DFT results

With one-shot HSE06 on r2SCAN+rVV10 orbitals and geometries, we obtain for a free-standing (101) film of 6 cation layers cut from tetragonal (P42/nmc) HfO2 (indexed on a 3.6 × 3.6 × 5.2 Å cell, bare, doped with 1 Al for Hf and 1 interstitial H per 45 Å² cell, dopants in the middle layers) (remark: not checked against measurements; the doped film is only metastable) a solution energy (taking up corundum and H2O and giving off monoclinic HfO2) of 1.137 eV per Al. With HSE06 at r2SCAN's lattice, we obtain for the (Mg(Si) + H(i)) complex in 4H-CSi (space group P63mc, #186) (4H polytype, charge -1, Cs symmetry, local vibrational mode: the 2nd highest of 3, a bend or wag of H across its bond to C) a harmonic wavenumber of 1269 cm-1. With ωB97M-V//r2SCAN+rVV10, we obtain for propene adsorbed on hydroxylated α-Al2O3(0001), with 15.3 bridging OH per nm² (coverage 0.73 per nm², intact) (remark: not checked against measurements) an adsorption energy (negative if bound) of -0.41 eV. Calculations on gaseous VH2⁻ (quintet, anion of: vanadium dihydride) with ωB97X-D3(BJ) yield a zero-point energy of 0.186 eV. With LC-ωPBE-D3(BJ)/SMD//B3LYP-D4, we obtain for the aqueous cleavage of the Ti-O bond of Ti(OH)3-OTi(OH)3 (a cluster model of TiO2) by HF2⁻ with NH4⁺ (3 further explicit waters, etchant at 1 mol/L, its parts already together, a path on which the metal first binds the new group) (remark: this method missed its lab check; the change with temperature is unreliable; the metal has fewer neighbors than in many solids, so may react far more easily than its film; the metal may hold too few waters; ωB97M-V's barriers on metals are below measured ones; forms with a further bridge, which can be much lower, were left out) a log10 of the Eyring rate per bond in s⁻¹ (80 °C, 1 mol/L of preassociated etchant) of 4.7. Calculations on an ordered monolayer of the phosphonic acid C6H7O3P (R-PO(OH)2 → RPO3* + H2, R = phenyl) on uncoated TiN(100) substrate (3.2 molecules per nm², 2 per cell) with optB88-vdW on rev-vdW-DF2 geometries (remark: not checked against measurements) yield a reaction energy per molecule (from the uncoated surface and the gas, negative if favourable) of -3.71 eV. Calculations on diffusion of the Si self-interstitial along the coincidence interface of tetragonal MoSi2(110) with Si-terminated 3C-SiC(111) (matched at 4:9 surface cells, rotated by 0.1°, SiC strained by -2% and -2.3%) with GGA-PBEsol (remark: the same calculation in r2SCAN missed its lab check; an idealized interface) yield a segregation energy from the same defect in bulk MoSi2 (negative if bound) of -3.11 eV. Calculations on an O atom (bonded to 4 In at 2.10 to 2.38 Å) in amorphous In2O3 (defect-free, quenched sample 2) with HSE06 on r2SCAN geometries (remark: such values missed their lab check; a learned potential made the glass; the sign means little, as η is near 1) yield a quadrupole coupling C_Q of ¹⁷O of -2.35 MHz.